Calculated properties

Calculations on a C atom (in C2H6N; bonded to 3 H and N; one of 2 alike) of reacted Sn(NMe2)4 (split into C6H18N3Sn (on Co and Si) and C2H6N (on Si)) on bare CoSi2(111), ending in a Si-Co-Si trilayer (coverage 0.91 per nm²) with RPBE ΔSCF on r2SCAN+rVV10 geometries (remark: not checked against measurements; other products may be lower) yield a C 1s binding energy shift with respect to C bound to 3 H and one N in gas-phase TDMASn after adding the work function of the adsorbate-free surface of -0.52 eV.
Calculations on an aluminum vacancy (VAl) in AlPt (P213) with DFT (r2SCAN) yield a defect relaxation volume (216-site supercell) of -5.0 Å3 and a shortest vacancy–Pt distance of 2.58 angstrom.
With scalar-relativistic LDA, we obtain for an isolated pair of neutral Tc and La atoms (lowest electronic state found, relative to the separate atoms) (remark: not checked against measurements) an interaction potential at an internuclear distance of 0.8 Å of 638.0 eV, an interaction potential at an internuclear distance of 0.9 Å of 399.3 eV, an interaction potential at an internuclear distance of 1 Å of 247.2 eV, an interaction potential at an internuclear distance of 1.1 Å of 150.7 eV, an interaction potential at an internuclear distance of 1.2 Å of 90.14 eV and an interaction potential at an internuclear distance of 1.3 Å of 52.35 eV.
Calculations on rhenium impurity at the (10-12)[1-210] symmetric tilt boundary in hexagonal close-packed ruthenium (substitutional at the most compressed Ru site, one solute per 0.69 nm²) with DFT (r2SCAN) (remark: this method missed its lab check) yield a segregation energy relative to a substitutional site in bulk Ru (negative = favorable segregation) of -0.02 eV.
Calculations on a free-standing (001) film of 8 cation layers cut from polar orthorhombic (Pca21) Hf0.5Zr0.5O2 (polar axis c, Hf and Zr in alternate planes, with 1 × (OH⁻ added on the positive face and H⁺ added on the negative face) per 26 Å² cell) with r2SCAN+rVV10 (remark: not checked against measurements; sensitive to the arrangement of H; the k-mesh can miss a band edge) yield an electron affinity from the bulk CBM at the positive polar surface of 2.33 eV and a depth of the bulk conduction band minimum below the vacuum level of the negative polar face of 2.04 eV.
Calculations on an O atom (bonded to 1 Ga and 3 Zn at 1.90 to 2.22 Å) in non-crystalline Ga-Zn oxide of metal composition Ga:Zn = 1:1 (sample 1, generated by quenching, no defect introduced) with LAK on r2SCAN geometries (remark: such values missed their lab check; a learned potential made the glass) yield a nuclear quadrupole coupling constant C_Q of ¹⁷O of -3.29 MHz.
Calculations on the electron-induced heterolytic dissociation MnH(CO)3 → MnH(CO)2⁻ + CO⁺ in the gas phase with r2SCAN-D4//ωB97X-D3(BJ) (remark: not checked against measurements; a ground state's spin is unsure) yield a 0 K thermochemical threshold energy of 13.71 eV.
With hybrid DFT (HSE06), we obtain for Y on Si's site in 4H-SiC (P63mc) (4H polytype, charge 0, spin 1/2, on the quasi-cubic site of Si, about Cs symmetry, nucleus: C with 4 Si at 1.86 to 1.90 Å, 2.72 Å from the atom with the most spin, mean of 2 alike) an isotropic HFCC for ¹³C of 14.1 MHz, a b(¹³C) (where A∥ = a + 2b) of 6.86 MHz, a spin density integrated over the atom's Voronoi cell of 0.059 electrons, a Ns↑ − Ns↓ in the atom's PAW sphere of 0.003 electrons and a net p-electron spin within the atom's projector augmented-wave sphere of 0.036 electrons.
Calculations on the second transition state in the aqueous cleavage of the P-O bond of PO(OH)2-OSi(OH)3 (a cluster model of phosphosilicate glass) by HF (3 further explicit waters, etchant at 1 mol/L, associative path; at this point: P-O breaks and 2 H transfers) with ωB97M-V/SMD//B3LYP-D4 yield a Wiberg bond order between the central P and the leaving O of 0.27, an intrinsic atomic orbital (IAO) charge on the P center of 2.27 e and an IAO atomic charge on the departing O atom of -1.06 e.
Calculations on P on Si's site next to interstitial O in alpha-quartz SiO2 (P3221) (in its lowest form at each charge) with hybrid DFT (HSE06) (remark: not checked against measurements) yield a formation energy change ΔE_form at the VBM for defect charge -1 and a -1.5% hydrostatic change in cell volume of 49 meV, a formation energy change ΔE_form at the VBM for defect charge -1 and a +1.5% hydrostatic change in cell volume of -43 meV, a strain-induced shift in formation energy under -2% in-plane biaxial strain on (001), q = -1, EF = E_VBM of 263 meV, a strain-induced shift in formation energy under +2% in-plane biaxial strain on (001), q = -1, EF = E_VBM of -224 meV, a formation enthalpy change of the defect in charge state -1 with uniaxial loading along [100] to -1% strain, preferred orientation, Fermi energy at the valence-band edge of 55 meV and a formation enthalpy change of the defect in charge state -1 with uniaxial loading along [100] to +1% strain, preferred orientation, Fermi energy at the valence-band edge of -72 meV.
With r2SCAN ΔSCF on r2SCAN+rVV10 geometries, we obtain for an O atom (bonded to C and Si, and to Mo of the surface) of intact adsorbed SiMe3(OEt) on pristine Mo(110) (adsorbate coverage of 0.89 per nm²) (remark: not checked against measurements) a core-level O 1s binding-energy shift (relative to O bonded to C and Si in gaseous SiMe3(OEt), after adding the adsorbate-free surface's work function) of 0.18 eV, an initial-state part of the O 1s shift (relative to O bonded to C and Si in gaseous SiMe3(OEt), after adding the adsorbate-free surface's work function) of 2.65 eV and a final-state (screening) part of the O 1s shift (relative to O bonded to C and Si in gaseous SiMe3(OEt), after adding the adsorbate-free surface's work function) of -2.47 eV.
Calculations on the reaction [C4H9S]* + MoCl5 → Cl* + [C4H9S]MoCl4 at a full inhibitor layer of butanethiol (bound by BuSH + OH* → C4H9S* + H2O; 4.1 per nm²), less one molecule per cell, on a-MoO3 with 4.1 OH/nm² (Mo native oxide model) (in-plane cell area 1.46 nm²) with r2SCAN+rVV10 (remark: not checked against measurements; one patch of a glass that a learned potential made; other bonds change too) yield a ΔE, separated reactants → separated products of 0.33 eV.
Calculations on an O atom (neighbours Ga at 1.86 Å (which has 3 O), Ga at 1.88 Å (4 O), In at 2.08 Å (5 O); 2.97 Å from the defect) at an O vacancy (charge +1; the missing O was bonded to 2 In and 1 Ga; nearest metals Ga at 1.8 Å, In at 2.3 Å, In at 2.4 Å, Ga at 3.2 Å and In at 3.4 Å) in a-InGaZnO4 at a low density of 5.24 g/cm³ with HSE06 on r2SCAN geometries (remark: not checked against measurements; a learned potential made the glass; this form is never the stable one in HSE06) yield a ¹⁷O Fermi contact term of -44.8 MHz, a ¹⁷O HFC tensor principal value of least magnitude of -36.2 MHz, a ¹⁷O hyperfine principal value (intermediate in magnitude) of -36.5 MHz and a principal ¹⁷O HFCC (largest in magnitude) of -61.8 MHz.
Calculations on an F atom (bonded to Mo, and to 2 W of the surface) of intact adsorbed MoF6 on pristine W(110) (adsorbate coverage of 0.88 per nm²) with RPBE ΔSCF on r2SCAN+rVV10 geometries (remark: not checked against measurements; partly dissociated, with a bond stretched by over 18%; at best metastable, as a reacted form is lower) yield a F 1s CLS vs. Mo-bonded F in gas-phase MoF6 (WF of the adsorbate-free surface added) of -3.40 eV.
Calculations on the reaction Si-H* + HfCl4 → Si-Cl* + HfHCl3 (ligand's swap with surface hydrogen) on Si(100)-(2×1), with one H on each dimer atom (1.18 nm² cell) with ωB97M-V//r2SCAN+rVV10 (remark: not checked against measurements) yield a binding energy before reaction (negative if bound) of -0.55 eV, an energy of reaction between isolated reactants and isolated products of 1.08 eV, a reaction energy from separated reactants to adsorbed products, before desorption of 0.34 eV and a desorption energy of the gas-phase product of 0.74 eV.
Calculations on the reaction [Zn(H2O)6]²⁺ + H2NSO3⁻ ⇌ [Zn(H2NSO3)(H2O)5]⁺ + H2O in aqueous solution (ligand, in any protonation state: sulfamate) with ωB97M-V/SMD//B3LYP-D4 with 12 explicit outer waters plus a DLPNO-CCSD(T) correction found without them (remark: the same calculation in ωB97M-V/SMD missed its lab check; the method's mean absolute error on like measurements is 2.3 log units; a structure keeps a stray imaginary mode) yield a base-10 logarithm of the binding constant K at 25 °C of 1.9.